Simulation summary

- ordered Na₀.₈₇₅Li₀.₁₂₅PtAsS₂ (space group P1, no. 1): rev-vdW-DF2 energy of formation -0.7 eV/atom